{"compound": "ZrBr4/AlI3/H2 thermal ALD of ZrAl3 on Al-terminated D0₂₃ ZrAl3(110)", "system": "doses: 10 Pa for 2 s then 100 Pa for 10 s then 100 Pa for 10 s, with 5 s purges", "method": "a mean-field microkinetic model on optB88-vdW//rev-vdW-DF2 (worse than guessing on published processes)", "remark": "this model missed its lab check; saturation is unsure, as dense layers rebuild the surface; no growth of ZrAl3; that may be false, as this functional puts deposition too far uphill", "net Al atom uptake per ALD cycle at 200 °C [atoms/nm²]": 0.00, "net Zr atom uptake per ALD cycle at 200 °C [atoms/nm²]": 0.00}